Computed values

Formula & Case & Theory & e²qQ/h of ²⁷Al [MHz] & Site spin magnetisation (Voronoi-cell integration) [electrons] \\
\hline
2H-AlN & substitutional Ag on the Al site (AgAl), charge 0, spin 1, about C1 symmetry, nucleus: Al with 4 N at 1.88 to 1.90 Å, 4.59 Å from the atom with the most spin & DD-PBE0 on HSE06 geometries & 3.18 & 0.000 \\